DFT results

With r²SCAN, we obtain for a Sn2GaMgBa(100) slab [#119] (film thickness 9.4 Å) an average DOS within approximately ±0.2 eV of the Fermi level of 0.416 states/eV per atom.
With LDA, we obtain for a two-dimensional (2D) nanosheet of MnAsS4 an average DOS within approximately ±0.4 eV of the Fermi level of 0.307 states/eV per atom, a spin polarization P close to the Fermi level of -44.77 % and a largest local magnetic moment (spin contribution) of 2.372 Bohr magnetons.
With PBEsol, we obtain for a SnPdZr(11-20) slab [#194] (film thickness 9.3 Å) an average DOS within approximately ±0.2 eV of the Fermi level of 0.710 states/eV per atom.
With LDA, we obtain for a substitutional Pb impurity at the Ge site (site 1 of 5) in GaTi4Ge7 [#5] (sublattice concentration 1/28) an average DOS within approximately ±0.4 eV of the Fermi level of 0.316 states/eV per atom.
With r²SCAN, we obtain for Nb2TaZn3F18 [#71] an energy relative to the composition-weighted average of ZnNbF6 and ZnTaF6 in their Fm-3m forms of -7.488 meV/atom.
With r²SCAN, we obtain for Mo4Zr [#87] an average DOS within approximately ±0.2 eV of the Fermi level of 0.543 states/eV per atom.
With vdW-DF-C09, we obtain for a two-dimensional (2D) nanosheet of Zr2Se3Te [#12] (number of layers: 1) (remark: doubtful: it includes the strain energy of another functional's geometry) a formation energy per atom of -1.19 eV atom⁻¹.
Calculations on the (001) surface of NiCu8 [I4/mmm] (5.3 Å film) with r²SCAN yield a surface energy of 1.87 J m-2.
Calculations on Ru2RhAl3 [P-3m1] with HSE12s yield an average DOS within approximately ±0.2 eV of the Fermi level of 0.270 states/eV per atom.
Calculations on VHf2S6 [#148] with HISS (remark: doubtful: the run may have ended in a false, metastable or unconverged electronic or spin state) yield a largest local magnetic moment (spin contribution) of 1.696 Bohr magnetons.
Calculations on Sb substituting for Se (next to 3 Cd and 1 Zn) in Cd2ZnSeTe2 [P3m1] (1 in 6) with r2SCAN+D3(BJ)-ATM (remark: doubtful: the moment doesn't fit the electron count, so bands are partly filled on this k-mesh) yield a net magnetic moment of the simulation cell (spin only) of 0.555 Bohr magnetons and a largest local magnetic moment (spin contribution) of 0.099 Bohr magnetons.
Calculations on a neutral Cu-site vacancy (site 3 of 3) in Zn6Cu5Pt [#71] (supercell of 36 atoms) with PBEsol yield an average DOS within approximately ±0.4 eV of the Fermi level of 0.281 states/eV per atom.
Calculations on a LaCsTe2(11-20) slab [#166] (film thickness 14.1 Å) with r²SCAN yield an E_vac − E_CBM of 2.47 eV.
With HSEsol, we obtain for a Zn5Cu4Rh(101) slab [#123] (film thickness 8.7 Å) a work function of 4.32 eV.
Calculations on a substitutional Hf impurity at the Ta site in Al6VTa [#123] (sublattice concentration 1/4) with M06-SX yield an average DOS within approximately ±0.4 eV of the Fermi level of 0.122 states/eV per atom.
With MACE-MPA-0 (machine-learned potential), we obtain for a Ga2In3As5(100) slab [#5] (film thickness 14.0 Å) a surface energy of 0.74 J m-2.
Calculations on a two-dimensional (2D) nanosheet of H2CoO2 [#164] (4-layer-thick film) with r2SCAN+rVV10 yield a cleavage energy E_cl of 0.72 J m-2.
Calculations on a Sn4NiLa2(110) slab [#38] (film thickness 4.8 Å) with HSE06 yield a work function of 3.49 eV.
Calculations on a Pt5Rh2Fe2(001) slab [#69] (film thickness 11.5 Å) with r²SCAN yield an average DOS within approximately ±0.2 eV of the Fermi level of 0.823 states/eV per atom, a spin polarization P close to the Fermi level of -6.61 % and a largest local magnetic moment (spin contribution) of 3.513 Bohr magnetons.
With r²SCAN, we obtain for a Ge3Se2Te(010) slab [#11] (film thickness 6.1 Å) a valence band maximum below the vacuum level of 4.82 eV.
Calculations on an InAg2Zr(110) slab [#225] (film thickness 9.5 Å) with HSE06 (remark: doubtful: it includes the strain energy of another functional's geometry) yield a surface energy of 1.24 J m-2.
Calculations on the (10-10) surface of Sc2Mn3Ge [P63/mmc] (12.7 Å film) with MACE-MPA-0 (machine-learned potential) yield a surface energy of 1.54 J m-2.
Calculations on Al7Co5Pt2 [#10] with LDA yield a theoretical VBM–CBM gap of 0.00 eV.
With PBEsol, we obtain for a ZnAg2Sc(001) slab [#63] (film thickness 9.2 Å) a theoretical VBM–CBM gap of 0.00 eV.